First-principles data

We ran transition-state theory on rev-vdW-DF2//r2SCAN+rVV10 (no better than guessing on published processes) on the initial uptake of (cyclopentadienyl)trimethoxohafnium with no inhibitor on pristine Cu(111) compared to a-TiO2 with a surface OH density of 4.1 per nm² (partial pressure of the precursor: 10 Pa) (remark: this method missed its lab check on sticking probabilities; first steps on ideal surfaces, not a film's selectivity; one patch of a glass that a learned potential made; the limits are for a further step that takes 1 s or no time; this approach missed its lab check on selectivity; uptake on TiO2 may be too high) and found that its lower limit of log10 of the uptake rate on Cu(111) over that on TiO2 (150 °C) is -7.9, its lower limit of log10 of the uptake rate on Cu(111) over that on TiO2 (250 °C) is -10.0, its lower limit of log10 of the uptake rate on Cu(111) over that on TiO2 (350 °C) is -11.2, its upper limit of log10 of the uptake rate on Cu(111) over that on TiO2 (150 °C) is -6.7, its upper limit of log10 of the uptake rate on Cu(111) over that on TiO2 (250 °C) is -7.0 and its upper limit of log10 of the uptake rate on Cu(111) over that on TiO2 (350 °C) is -7.0.